Calculated properties

Ga_Zn at the 180° domain wall parallel to (10$\bar{1}$0) in hexagonal wurtzite ZnO, the zigzag inversion boundary IDB*, charge +1, one defect per 101 Å² of wall
functional: r²SCAN+rVV10
shortest bond of Ga (at its best place at the wall): 1.85 Å
Bader charge of Ga (at its best place at the wall): 1.91 e
shortest bond of Ga (in its preferred domain): 1.86 Å
Bader charge of Ga (in its preferred domain): 1.91 e

Ga_Al at the 180° domain wall parallel to (21$\bar{3}$0) in hexagonal wurtzite AlN, an IDB* with a kink every 2½ cells, whose step moves those kinks, charge 0, one defect per 123 Å² of wall
functional: r²SCAN+rVV10
shortest bond of Ga (at its best place at the wall): 1.94 Å
Bader charge of Ga (at its best place at the wall): 1.66 e
shortest bond of Ga (in its preferred domain): 1.94 Å
Bader charge of Ga (in its preferred domain): 1.66 e